Within r²SCAN, an O monovacancy (VO) in m-O$_{2}$Zr (O sublattice position coordinated by 3 Zr atoms, mean separation 2.09 Å, total spin magnetization 0 μB (charge state +2), 1 μB (charge state +1)) (remark: such energies were too low in their lab check) is found to have a vertical emission energy if radiative (electron capture at charge +2) of 0.27 eV and a vertical photoionization energy (electron release from charge +1) of 2.36 eV.